At the PBE level, GdPt5 in F-43m shows a density of 17.54 g/cm³, an energy above competing phases of 84 meV/atom, a cohesive energy of 5.84 eV/atom and a states at Fermi level of 0.98 per eV per atom.
At the HSE06 level, MnCoPN₃ in Cc, No. 9 shows a calculated least direct gap of 3.02 eV.
According to HSE06, MnNa₂Te₂ in Ibam, No. 72 has a calculated least direct gap of 3.00 eV and a density of 3.93 g/cm³.
According to r2SCAN, KNiPO₄·H₂O in Pmn2₁, No. 31 has a magnetic moment of 0.00 μB/atom.